Relaxed structures from a DFT study of an ordered monolayer of the phosphonic acid C10H6F17O3P (R-PO(OH)2 → RPO3H* + ½ H2, R = 1H,1H,2H,2H-perfluorodecyl) on bare Rh(111)

They can include metastable forms, forms that only their symmetry keeps from distorting, and reference structures, such as a clean host or a free molecule. Many lattices were held, and may come from another functional. Learned potentials proposed many of the starting structures, and made any amorphous part.

A slab (20 C, 34 F, 10 H, 6 O, 2 P and 40 Rh atoms), relaxed in rev-vdW-DF2 with the first 20 atoms held:
112
Lattice="0 -9.2788 0 6.6964 -2.3197 0 0 0 42" pbc="T T F"
Rh 4.018 -10.052 1
Rh 0 -7.732 1
Rh 2.679 -7.732 1
Rh 5.357 -7.732 1
Rh 1.339 -5.413 1
Rh 4.018 -5.413 1
Rh 0 -3.093 1
Rh 2.679 -3.093 1
Rh 5.357 -3.093 1
Rh 1.339 -0.773 1
Rh 5.357 -10.825 3.187
Rh 1.339 -8.505 3.187
Rh 4.018 -8.505 3.187
Rh 0 -6.186 3.187
Rh 2.679 -6.186 3.187
Rh 5.357 -6.186 3.187
Rh 1.339 -3.866 3.187
Rh 4.018 -3.866 3.187
Rh 0 -1.546 3.187
Rh 2.679 -1.546 3.187
Rh 0.005 -9.279 5.347
Rh 2.685 -4.625 5.338
Rh 2.666 -9.28 5.408
Rh 5.353 -9.279 5.354
Rh 1.35 -6.962 5.353
Rh 4.019 -6.965 5.362
Rh 6.695 -6.953 5.352
Rh 5.366 -4.642 5.356
Rh 1.336 -2.313 5.373
Rh 4.016 -2.307 5.365
Rh 0.004 -7.725 7.49
Rh 5.383 -7.731 7.518
Rh 1.353 -5.408 7.483
Rh 4.007 -5.388 7.496
Rh 2.685 -3.111 7.538
Rh 5.341 -3.087 7.494
Rh 4.033 -10.057 7.568
Rh 2.667 -7.693 7.579
Rh 6.676 -5.424 7.57
Rh 1.308 -0.752 7.574
O 2.872 -7.574 9.718
O 0.955 -0.796 9.684
O 4.07 -9.908 9.76
O 5.463 -7.847 9.813
O 0.029 -3.236 9.799
H 5.777 -6.906 10.018
O 2.517 -2.782 10.094
H 3.181 -2.016 10.066
P 4.005 -8.444 10.231
P 1.03 -2.189 10.308
C 4.003 -8.445 12.034
H 4.961 -10.398 12.142
H 6.495 -3.72 12.125
C 0.762 -1.936 12.081
H 6.091 -9.038 12.297
H 2.995 -8.754 12.357
H 4.144 -7.409 12.387
H 1.526 -1.227 12.44
C 5.083 -9.39 12.572
H 6.685 -6.235 12.609
F 2.139 -5.011 12.611
C 0.667 -3.148 13.014
F 3.083 -3.059 13.072
C 1.989 -3.85 13.35
H 0.217 -2.802 13.958
C 5.003 -9.506 14.078
F 0.601 -7.781 14.167
F 5.797 -2.455 14.163
F 3.755 -9.955 14.458
C 6.074 -10.482 14.657
F 5.179 -8.271 14.668
F 4.375 -4.764 14.816
F 2.919 -6.431 14.88
C 2.043 -4.223 14.868
F 0.852 -4.826 15.171
C 3.186 -5.178 15.351
F 2.124 -3.047 15.57
C 6.164 -10.557 16.218
F 1.595 -9.318 16.151
F 6.493 -3.629 16.417
F 4.906 -10.729 16.716
F 6.659 -9.366 16.661
C 0.376 -9.4 16.76
F 5.434 -6.338 16.86
C 3.329 -5.226 16.925
F 3.609 -7.582 17.126
F 3.874 -4.044 17.331
C 4.211 -6.408 17.467
F 2.084 -5.344 17.468
C 0.586 -9.379 18.318
F 1.01 -2.459 18.417
F 2.753 -1.089 18.373
F 1.169 -8.195 18.661
F 6.059 -2.502 18.92
C 1.491 -1.262 18.863
C 4.425 -6.411 19.026
F 4.937 -8.76 19.068
F 6.631 -7.323 19.081
F 4.97 -5.221 19.407
C 5.369 -7.555 19.542
F 3.207 -6.549 19.629
F 2.533 -3.539 20.408
C 1.571 -1.331 20.428
F 3.904 -1.847 20.729
F 1.847 -9.373 20.934
F 0.366 -1.745 20.912
C 2.662 -2.315 20.974
C 5.467 -7.692 21.098
F 6.377 -8.655 21.375
F 4.282 -8.053 21.632
F 5.872 -6.535 21.665
F 2.502 -2.436 22.309

A slab (20 C, 34 F, 10 H, 6 O, 2 P and 40 Rh atoms), relaxed in rev-vdW-DF2 with the first 20 atoms held:
112
Lattice="-9.3749 6.9591 0 -2.6785 -4.6394 0 0 0 42" pbc="T T F"
Rh -2.678 -3.093 1
Rh -6.696 -0.773 1
Rh -4.018 -0.773 1
Rh -1.339 -0.773 1
Rh -10.714 1.546 1
Rh -8.036 1.546 1
Rh -5.357 1.546 1
Rh -2.678 1.546 1
Rh -9.375 3.866 1
Rh -6.696 3.866 1
Rh -5.357 -1.546 3.187
Rh -2.679 -1.546 3.187
Rh -9.375 0.773 3.187
Rh -6.696 0.773 3.187
Rh -4.018 0.773 3.187
Rh -1.339 0.773 3.187
Rh -10.714 3.093 3.187
Rh -8.036 3.093 3.187
Rh -5.357 3.093 3.187
Rh -9.375 5.413 3.187
Rh -9.373 6.956 5.343
Rh -4.027 -2.318 5.359
Rh -8.036 -0.007 5.364
Rh -5.359 0.013 5.37
Rh -2.681 0.011 5.357
Rh -9.372 2.312 5.369
Rh -6.703 2.308 5.374
Rh -4.019 2.32 5.372
Rh -10.703 4.63 5.365
Rh -8.039 4.635 5.366
Rh -2.681 -3.084 7.499
Rh -6.674 -0.757 7.531
Rh -3.99 -0.781 7.498
Rh -1.346 -0.778 7.498
Rh -10.745 1.551 7.525
Rh -6.707 3.861 7.487
Rh -8.033 1.526 7.565
Rh -2.644 1.531 7.574
Rh -5.361 1.553 7.57
Rh -9.388 3.872 7.582
O -2.724 1.626 9.707
O -5.342 1.764 9.695
O -6.535 -0.775 9.828
O -10.796 1.642 9.824
O -9.249 3.658 9.806
O -8.245 1.25 9.875
H -7.252 -0.096 10.039
H -8.343 5.327 10.02
P -4.002 2.285 10.209
P -9.337 2.217 10.312
H -11.275 3.541 11.848
C -4.011 2.193 12.012
C -9.517 2.243 12.107
H -6.106 2.793 12.133
H -4.113 1.121 12.255
H -5.707 -2.115 12.382
H -9.922 1.259 12.402
H -7.628 -0.551 12.554
H -8.525 2.33 12.572
C -5.149 3.006 12.638
C -10.451 3.383 12.562
H -9.898 4.331 12.648
F -3.333 -2.218 13.593
F -9.23 6.588 13.749
C -11.066 3.041 13.903
C -5.302 2.668 14.111
F -7.458 3.666 14.098
F -5.738 1.36 14.257
C -2.514 -2.767 14.555
F -4.089 2.769 14.749
F -10.088 2.675 14.801
F -1.625 -1.811 14.944
F -8.436 0.21 14.876
C -6.305 3.6 14.855
F -1.899 0.948 15.275
C -3.411 -3.191 15.777
F -4.288 -0.998 16.06
F -7.57 2.132 16.216
C -6.697 3.172 16.312
F -8.197 5.023 16.353
F -2.774 -4.174 16.475
C -3.732 -2.022 16.777
F -5.579 2.748 16.964
C -7.371 4.302 17.164
F -2.561 -1.594 17.332
F -3.155 1.671 17.438
F -9.066 0.474 17.648
F -9.413 3.313 17.902
C -4.692 -2.433 17.956
F -5.792 -0.325 18.177
C -8.214 3.761 18.375
F -4.055 -3.387 18.696
C -5.095 -1.247 18.907
F -7.537 2.722 18.946
F -8.831 6.013 18.867
F -3.959 -0.664 19.392
C -8.481 4.844 19.479
F -4.462 2.41 19.67
F -1.444 -2.442 19.855
C -5.981 -1.67 20.131
F -7.326 5.036 20.182
F -7.084 0.45 20.432
C -9.614 4.463 20.49
F -5.31 -2.588 20.884
F -9.403 3.188 20.937
C -6.386 -0.499 21.089
F -0.446 -0.269 21.366
F -5.297 0.066 21.653
C -9.71 5.395 21.743
F -7.167 -1.008 22.069
F -1.437 -1.907 22.447
F -8.631 5.259 22.541

A slab (20 C, 34 F, 10 H, 6 O, 2 P and 40 Rh atoms), relaxed in rev-vdW-DF2 with the first 20 atoms held:
112
Lattice="0 -9.2788 0 6.6964 -2.3197 0 0 0 42" pbc="T T F"
Rh 4.018 -10.052 1
Rh 0 -7.732 1
Rh 2.679 -7.732 1
Rh 5.357 -7.732 1
Rh 1.339 -5.413 1
Rh 4.018 -5.413 1
Rh 0 -3.093 1
Rh 2.679 -3.093 1
Rh 5.357 -3.093 1
Rh 1.339 -0.773 1
Rh 5.357 -10.825 3.187
Rh 1.339 -8.505 3.187
Rh 4.018 -8.505 3.187
Rh 0 -6.186 3.187
Rh 2.679 -6.186 3.187
Rh 5.357 -6.186 3.187
Rh 1.339 -3.866 3.187
Rh 4.018 -3.866 3.187
Rh 0 -1.546 3.187
Rh 2.679 -1.546 3.187
Rh 2.686 -9.281 5.35
Rh 1.339 -6.956 5.326
Rh 6.694 -2.319 5.345
Rh 5.35 -9.271 5.367
Rh 6.688 -6.956 5.37
Rh 4.029 -6.943 5.389
Rh 2.689 -4.639 5.356
Rh 5.356 -4.637 5.379
Rh 1.336 -2.326 5.356
Rh 4.033 -2.318 5.382
Rh 0.026 -7.719 7.493
Rh 2.65 -7.715 7.495
Rh 1.343 -5.417 7.498
Rh 2.668 -3.083 7.499
Rh 1.346 -0.753 7.495
Rh 4.001 -10.045 7.555
Rh 5.352 -7.74 7.577
Rh 3.986 -5.4 7.61
Rh 0.029 -3.099 7.556
Rh 5.38 -3.061 7.553
O 3.958 -10.024 9.634
O 5.708 -3.142 9.644
O 5.375 -7.867 9.756
O 3.996 -5.12 9.787
O 6.525 -5.544 9.884
H 6.172 -6.501 9.973
H 2.582 -7.126 10.133
P 5.321 -4.497 10.231
P 4.312 -8.768 10.425
H 1.998 -8.655 10.847
C 2.794 -7.893 10.902
H 5.719 -9.639 11.89
O 4.84 -9.203 11.859
F 1.048 -5.725 12.043
C 5.401 -4.319 12.027
H 4.207 -2.485 12.01
H 6.391 -3.877 12.236
C 2.86 -7.268 12.303
H 3.531 -6.398 12.316
H 5.394 -5.317 12.497
H 3.301 -3.932 12.496
F 0.571 -7.838 12.559
C 4.278 -3.43 12.576
C 1.498 -6.808 12.769
H 3.236 -7.995 13.039
C 4.543 -3.087 14.03
F 5.709 -2.355 14.138
F 3.427 -10.272 14.18
C 1.455 -6.455 14.29
F 0.094 -4.495 14.289
F 5.769 -8.769 14.447
F 2.199 -2.822 14.365
F 2.531 -5.642 14.525
C 3.403 -2.26 14.703
C 0.172 -5.745 14.839
F 4.735 -4.233 14.778
F 1.624 -7.618 14.991
F 1.409 -0.991 16.235
F 4.728 -6.866 16.288
C 3.482 -2.184 16.268
C 0.144 -5.641 16.418
F 3.276 -9.13 16.634
F 6.531 -5.617 16.64
F 4.779 -1.997 16.643
F 3.058 -3.379 16.766
F 6.393 -9.15 16.906
C 5.924 -6.799 16.945
F 1.407 -5.437 16.881
C 2.617 -1.021 16.875
F 3.597 -5.645 18.428
C 2.36 -1.142 18.418
F 0.301 -9.217 18.46
C 5.663 -6.834 18.497
F 2.161 -8.052 18.748
F 5.443 -4.455 18.734
F 1.669 -2.291 18.658
F 4.996 -7.981 18.815
F 3.573 -10.497 19.044
C 1.539 -9.231 19.035
C 4.818 -5.627 19.035
F 0.176 -4.523 19.129
C 1.36 -9.312 20.59
C 4.564 -5.622 20.58
F 5.795 -10.844 20.813
F 0.685 -7.002 20.773
F 3.868 -4.502 20.884
F 0.881 -1.261 20.942
F 3.84 -6.696 20.958
F 2.572 -9.128 21.184
C 0.369 -8.252 21.181
F 5.724 -5.612 21.269
F 0.446 -8.302 22.529

A slab (10 C, 17 F, 5 H, 3 O, 1 P and 24 Rh atoms), relaxed in rev-vdW-DF2 with the first 12 atoms held:
60
Lattice="-6.6964 2.3197 0 -2.6785 -4.6394 0 0 0 42" pbc="T T F"
Rh -5.357 -3.093 1
Rh -2.679 -3.093 1
Rh -6.696 -0.773 1
Rh -4.018 -0.773 1
Rh -1.339 -0.773 1
Rh -5.357 1.546 1
Rh -4.018 -3.866 3.187
Rh -8.036 -1.547 3.187
Rh -5.357 -1.547 3.187
Rh -2.679 -1.547 3.187
Rh -6.696 0.773 3.187
Rh -4.018 0.773 3.187
Rh -6.693 -2.323 5.343
Rh -4.014 -2.322 5.375
Rh -1.348 -2.329 5.366
Rh -5.344 -0.011 5.373
Rh -2.682 0 5.366
Rh -0.004 -0.004 5.355
Rh -5.376 -3.085 7.509
Rh -6.696 -0.774 7.509
Rh -1.325 -0.787 7.498
Rh -5.358 1.539 7.503
Rh -2.662 -3.124 7.564
Rh -4.018 -0.754 7.596
O -2.825 -3.25 9.666
O -3.773 -0.809 9.749
H -2.794 0.903 10.246
O -5.295 -2.759 10.276
P -3.767 -2.237 10.324
H -1.308 -1.266 11.496
H -7.987 -0.686 11.844
C -3.267 -2.115 12.052
C -1.733 -2.046 12.151
H -3.746 -1.219 12.479
H -3.65 -2.988 12.604
F -5.834 1.338 13.047
F -6.122 -0.828 13.448
C -1.323 -1.734 13.577
C -6.49 0.433 13.847
F -1.669 -0.426 13.89
F -1.997 -2.556 14.452
F -6.494 -3.315 14.832
F -4.18 -0.831 15.251
C -6.044 0.64 15.338
C -4.511 0.444 15.611
F -6.388 1.908 15.708
F -6.722 -0.256 16.111
F -4.529 -3.32 16.655
F -2.237 -0.833 17.07
C -4.097 0.661 17.115
C -2.572 0.444 17.415
F -7.099 -2.703 17.471
F -4.806 -0.215 17.885
F -2.565 -3.341 18.521
C -2.175 0.658 18.918
F -6.977 1.498 18.969
C -3.335 -4.19 19.234
F -5.172 -2.709 19.294
F -2.867 -0.224 19.697
F -3.139 -3.948 20.55

A slab (10 C, 17 F, 5 H, 3 O, 1 P and 24 Rh atoms), relaxed in rev-vdW-DF2 with the first 12 atoms held:
60
Lattice="-6.6964 2.3197 0 -2.6785 -4.6394 0 0 0 42" pbc="T T F"
Rh -5.357 -3.093 1
Rh -2.679 -3.093 1
Rh -6.696 -0.773 1
Rh -4.018 -0.773 1
Rh -1.339 -0.773 1
Rh -5.357 1.546 1
Rh -4.018 -3.866 3.187
Rh -8.036 -1.547 3.187
Rh -5.357 -1.547 3.187
Rh -2.679 -1.547 3.187
Rh -6.696 0.773 3.187
Rh -4.018 0.773 3.187
Rh -6.691 -2.323 5.349
Rh -4.015 -2.322 5.378
Rh -1.348 -2.327 5.359
Rh -5.346 -0.01 5.367
Rh -2.683 0.002 5.374
Rh -0.003 -0.001 5.353
Rh -5.38 -3.084 7.531
Rh -6.702 -0.767 7.503
Rh -1.324 -0.79 7.493
Rh -5.365 1.539 7.499
Rh -2.655 -3.124 7.565
Rh -4.023 -0.756 7.585
O -2.767 -3.231 9.697
O -3.878 -0.863 9.786
O -5.328 -2.922 9.949
H -2.828 0.745 10.084
P -3.843 -2.318 10.272
C -3.596 -2.313 12.068
H -2.499 -2.356 12.171
H -4.141 -0.19 12.194
F -6.461 -1.389 12.439
H -3.971 -3.258 12.496
C -4.118 -1.086 12.836
C -5.503 -1.264 13.423
F -6.081 1.038 13.544
H -3.441 -0.877 13.675
F -5.565 -2.421 14.185
C -5.897 -0.062 14.345
F -8.202 -0.697 14.469
F -1.504 -0.439 14.999
C -7.164 -0.25 15.245
F -4.843 0.188 15.184
C -0.938 -1.24 15.957
F -6.885 -1.194 16.183
F -6.553 1.725 16.48
F -3.07 -2.083 16.567
F -2.789 0.809 16.903
C -1.982 -1.454 17.11
C -2.449 -0.132 17.83
F -4.769 -0.674 18.049
F -1.431 -2.257 18.063
F -1.396 0.337 18.564
F -7.05 -2.668 18.818
C -3.674 -0.33 18.788
C -4.073 0.93 19.626
F -3.4 -1.338 19.667
F -5.17 0.62 20.353
F -5.762 -3.344 20.467

A slab (10 C, 17 F, 5 H, 3 O, 1 P and 24 Rh atoms), relaxed in rev-vdW-DF2 with the first 12 atoms held:
60
Lattice="-6.6964 2.3197 0 -2.6785 -4.6394 0 0 0 42" pbc="T T F"
Rh -5.357 -3.093 1
Rh -2.679 -3.093 1
Rh -6.696 -0.773 1
Rh -4.018 -0.773 1
Rh -1.339 -0.773 1
Rh -5.357 1.546 1
Rh -4.018 -3.866 3.187
Rh -8.036 -1.547 3.187
Rh -5.357 -1.547 3.187
Rh -2.679 -1.547 3.187
Rh -6.696 0.773 3.187
Rh -4.018 0.773 3.187
Rh -5.356 -0.005 5.342
Rh -2.678 -4.635 5.364
Rh -6.684 -2.329 5.367
Rh -4.014 -2.328 5.378
Rh -1.35 -2.324 5.366
Rh -2.676 0.004 5.364
Rh -6.695 -0.77 7.508
Rh -4.028 -0.768 7.499
Rh -1.328 -0.8 7.504
Rh -5.358 1.525 7.506
Rh -5.372 -3.101 7.58
Rh -2.659 -3.105 7.593
O -2.723 -3.272 9.694
O -5.345 -3.156 9.676
H -3.595 -0.617 9.872
P -4.026 -2.865 10.403
H -6.056 -0.603 10.531
C -3.942 -1.11 10.806
C -5.228 -0.397 11.234
H -5.03 0.688 11.21
H -3.129 -0.939 11.529
O -4.121 -3.691 11.768
H -3.261 -3.957 12.151
F -7.9 0.084 12.477
F -6.274 -2.03 12.628
C -5.696 -0.775 12.626
F -6.263 1.493 13.046
C -6.746 0.21 13.215
F -4.642 -0.807 13.518
F -1.811 -0.367 14.412
C -7.089 0.047 14.737
F -2.764 -2.337 14.812
F -7.237 -1.276 15.033
C -1.72 -1.522 15.139
F -6.044 0.541 15.459
F -3.41 0.577 16.333
C -1.804 -1.145 16.659
F -4.168 -1.452 16.861
F -0.836 -0.218 16.921
C -3.183 -0.535 17.096
F -1.56 -2.275 17.387
F -7.486 -2.92 18.353
C -3.269 -0.117 18.603
F -5.667 -0.26 18.783
F -2.274 0.771 18.893
C -4.619 0.559 19.019
F -3.113 -1.229 19.378
F -4.569 0.825 20.343

A slab (10 C, 17 F, 5 H, 3 O, 1 P and 24 Rh atoms), relaxed in rev-vdW-DF2 with the first 12 atoms held:
60
Lattice="-6.6964 2.3197 0 -2.6785 -4.6394 0 0 0 42" pbc="T T F"
Rh -5.357 -3.093 1
Rh -2.679 -3.093 1
Rh -6.696 -0.773 1
Rh -4.018 -0.773 1
Rh -1.339 -0.773 1
Rh -5.357 1.546 1
Rh -4.018 -3.866 3.187
Rh -8.036 -1.547 3.187
Rh -5.357 -1.547 3.187
Rh -2.679 -1.547 3.187
Rh -6.696 0.773 3.187
Rh -4.018 0.773 3.187
Rh -8.031 -0.002 5.333
Rh -6.693 -2.323 5.372
Rh -4.023 -2.315 5.371
Rh -5.352 0.002 5.379
Rh -2.682 -0.005 5.366
Rh -6.688 2.314 5.358
Rh -5.336 -3.106 7.534
Rh -2.668 -3.093 7.496
Rh -6.715 -0.762 7.496
Rh -1.33 -0.792 7.498
Rh -4.012 -0.795 7.581
Rh -5.377 1.568 7.57
O -5.277 1.65 9.712
O -4.118 -0.695 9.793
O -5.376 -3.248 9.893
H -5.167 -2.288 10.076
P -4.167 0.763 10.262
H -7.618 -1.765 11.876
C -4.286 0.772 12.066
H -5.027 -0.008 12.307
H -3.327 0.425 12.479
C -7.388 -2.503 12.662
F -7.02 1.555 12.717
F -2.699 -2.744 13.309
H -6.597 -2.093 13.308
C -5.961 1.97 13.503
C -2.37 -3.686 14.251
F -5.762 0.985 14.452
F -1.968 0.298 14.58
F -4.574 -1.7 14.953
F -7.977 -0.918 14.95
C -3.566 -3.833 15.258
C -4.028 -2.486 15.933
F -0.525 -0.077 16.226
F -6.215 -3.216 16.54
F -2.944 -1.845 16.458
F -5.741 -0.357 16.891
C -5.087 -2.662 17.083
C -5.482 -1.326 17.814
F -7.852 -1.545 17.94
F -4.584 -3.509 18.025
F -4.422 -0.93 18.581
C -6.746 -1.46 18.733
F -6.94 0.915 19.048
F -6.655 -2.596 19.483
C -6.966 -0.261 19.715
F -8.179 -0.402 20.297
F -6.022 -0.245 20.679

A slab (10 C, 17 F, 5 H, 3 O, 1 P and 28 Rh atoms), relaxed in rev-vdW-DF2 with the first 14 atoms held:
64
Lattice="-1.3393 6.9591 0 -5.3571 -4.6394 0 0 0 42" pbc="T T F"
Rh -5.357 -3.093 1
Rh -4.018 -0.773 1
Rh -1.339 -0.773 1
Rh -5.357 1.546 1
Rh -2.679 1.546 1
Rh -4.018 3.866 1
Rh -1.339 3.866 1
Rh -5.357 -1.546 3.187
Rh -2.679 -1.546 3.187
Rh -4.018 0.773 3.187
Rh -1.339 0.773 3.187
Rh -5.357 3.093 3.187
Rh -2.679 3.093 3.187
Rh -1.339 5.413 3.187
Rh -4.019 -2.323 5.342
Rh -1.341 2.321 5.34
Rh -5.353 0.011 5.37
Rh -2.665 -0.011 5.371
Rh -4.028 2.311 5.365
Rh -2.679 4.639 5.356
Rh -1.342 6.95 5.377
Rh -5.361 -3.076 7.508
Rh -4.023 -0.789 7.517
Rh -2.674 1.547 7.512
Rh -1.338 3.837 7.51
Rh -4.02 3.856 7.511
Rh -1.358 -0.79 7.587
Rh -5.345 1.545 7.599
O -5.4 1.655 9.698
O -2.607 5.833 9.657
H -0.658 1.735 10.033
P -1.397 6.412 10.41
C -0.455 1.13 10.94
F -2.544 3.182 11.164
H -4.932 -3.084 11.446
H -2.543 0.614 11.36
O -1.282 5.739 11.846
H -6.284 0.189 11.888
C -1.684 1.088 11.865
C -2.092 2.483 12.258
F -2.801 -2.337 12.72
F -0.965 3.176 12.736
H -1.458 0.514 12.777
F -4.265 1.857 12.95
C -3.169 2.549 13.385
C -3.63 3.984 13.819
F -2.537 4.667 14.263
F -4.532 -3.49 14.437
F -4.114 -0.731 14.402
F -2.653 1.904 14.478
C -4.728 4.021 14.945
C -3.715 -1.488 15.468
F -5.744 0.683 15.925
F -2.579 -0.945 15.994
F -4.308 3.277 16.007
F -0.596 2.588 16.112
C -4.831 -1.429 16.575
C -5.23 0.025 17.005
F -4.121 0.687 17.444
F -4.379 -2.095 17.678
F -2.085 4.116 17.793
C -0.945 4.752 18.143
F -1.226 6.058 18.352
F -5.838 -0.421 19.292

A slab (10 C, 17 F, 5 H, 3 O, 1 P and 28 Rh atoms), relaxed in rev-vdW-DF2 with the first 14 atoms held:
64
Lattice="-1.3393 6.9591 0 -5.3571 -4.6394 0 0 0 42" pbc="T T F"
Rh -5.357 -3.093 1
Rh -4.018 -0.773 1
Rh -1.339 -0.773 1
Rh -5.357 1.546 1
Rh -2.679 1.546 1
Rh -4.018 3.866 1
Rh -1.339 3.866 1
Rh -5.357 -1.546 3.187
Rh -2.679 -1.546 3.187
Rh -4.018 0.773 3.187
Rh -1.339 0.773 3.187
Rh -5.357 3.093 3.187
Rh -2.679 3.093 3.187
Rh -1.339 5.413 3.187
Rh -5.358 0.004 5.35
Rh -2.68 -0.003 5.338
Rh -4.019 -2.33 5.378
Rh 0.001 0 5.366
Rh -4.018 2.324 5.371
Rh -1.329 2.312 5.356
Rh -2.687 4.631 5.361
Rh -4.014 -0.762 7.507
Rh -1.353 -0.779 7.505
Rh -5.362 1.517 7.543
Rh -2.672 1.527 7.505
Rh -1.335 3.861 7.504
Rh -5.38 -3.092 7.584
Rh -3.992 3.872 7.587
O -5.326 -3.177 9.725
O -4.032 3.866 9.735
O -5.345 1.649 9.968
H -4.46 1.232 10.086
P -5.336 3.271 10.255
F -3.165 1.141 11.83
C -5.364 3.469 12.053
H -4.267 -2.425 12.212
H -3.196 3.63 12.298
H -4.868 -4.072 12.45
C -4.058 3.162 12.799
C -3.748 1.682 12.97
F -4.888 0.946 13.217
F -1.498 -0.408 13.373
H -4.133 3.593 13.809
F -1.677 2.252 13.962
C -2.773 1.452 14.166
C -2.258 -0.004 14.436
F -3.331 -0.844 14.536
F -1.512 4.888 15.052
F -3.427 1.884 15.292
F -0.281 0.678 15.555
C -1.375 -0.123 15.74
C -2.227 5.391 16.099
F -3.33 4.61 16.302
F -5.002 -0.818 16.634
F -2.084 0.322 16.817
F -5.735 1.648 17.361
F -1.521 2.934 17.424
C -1.337 5.318 17.4
C -5.971 -0.698 17.584
F -2.138 5.537 18.484
F -4.58 -2.067 18.921
C -5.279 -0.909 18.97
F -4.424 0.102 19.24
F -0.831 3.643 19.962

A slab (10 C, 17 F, 5 H, 3 O, 1 P and 28 Rh atoms), relaxed in rev-vdW-DF2 with the first 14 atoms held:
64
Lattice="-1.3393 6.9591 0 -5.3571 -4.6394 0 0 0 42" pbc="T T F"
Rh -5.357 -3.093 1
Rh -4.018 -0.773 1
Rh -1.339 -0.773 1
Rh -5.357 1.546 1
Rh -2.679 1.546 1
Rh -4.018 3.866 1
Rh -1.339 3.866 1
Rh -5.357 -1.546 3.187
Rh -2.679 -1.546 3.187
Rh -4.018 0.773 3.187
Rh -1.339 0.773 3.187
Rh -5.357 3.093 3.187
Rh -2.679 3.093 3.187
Rh -1.339 5.413 3.187
Rh -4.018 -2.321 5.341
Rh -1.342 2.323 5.339
Rh -5.352 0.013 5.37
Rh -2.664 -0.009 5.372
Rh -4.025 2.313 5.363
Rh -2.679 4.643 5.357
Rh -1.34 6.952 5.375
Rh -5.36 -3.072 7.505
Rh -4.02 -0.787 7.517
Rh -2.673 1.551 7.511
Rh -1.335 3.842 7.508
Rh -4.019 3.86 7.509
Rh -1.355 -0.787 7.591
Rh -5.342 1.548 7.595
O -5.381 1.681 9.692
O -2.587 5.855 9.663
H -0.64 1.774 9.99
P -1.378 6.453 10.403
C -0.44 1.18 10.905
F -2.601 3.216 11.157
H -2.53 0.67 11.31
H -4.921 -3.025 11.412
C -1.673 1.139 11.824
H -0.954 4.883 11.912
O -1.261 5.812 11.853
C -2.091 2.526 12.23
H -1.454 0.553 12.729
F -0.961 3.249 12.665
F -2.779 -2.324 12.771
F -4.188 1.799 13.072
C -3.102 2.562 13.415
C -3.625 3.967 13.857
F -4.629 -3.217 14.305
F -2.569 4.672 14.362
F -2.477 1.983 14.486
C -4.771 3.919 14.942
F -3.308 -0.658 14.957
F -5.761 -1.02 15.685
C -3.491 -1.724 15.792
F -4.573 2.869 15.787
C -4.835 -1.503 16.563
F -2.476 -1.765 16.704
F -5.276 -2.697 17.056
F -1.112 5.697 17.294
F -3.858 0.526 17.392
C -4.696 -0.491 17.755
C -6.046 0.156 18.204
F -1.639 3.845 18.365
F -4.163 -1.144 18.825
F -5.86 0.792 19.381
